Compound	Symmetry	Method	Magnetic moment per atom [μB per atom]
CrGa2	P6/mmm	GGA-PBE	0.00
half-Heusler HfCoAs	-	r²SCAN	0.00
Mn2(PO4)(OH)·5H2O	P1	r2SCAN+U+rVV10	0.00
BaCaFe2O5	P4/m	r²SCAN	0.00
Lu2O3	Pbcn	GGA-PBE	0.00
RbLuSe2	R-3m	r2SCAN+rVV10	0.00
skippenite (Bi2TeSe2)	R-3m	r2SCAN+D4	0.00
RePd7	Fm-3m	r²SCAN	0.27
Cu3O4	Pnnm	r²SCAN	0.14
CrMoO4F4	Amm2	r2SCAN+rVV10	0.00
KNaMo2F6	I4/mmm	r2SCAN+U	0.00
TlAlSe2	I-4m2	HSEsol	0.00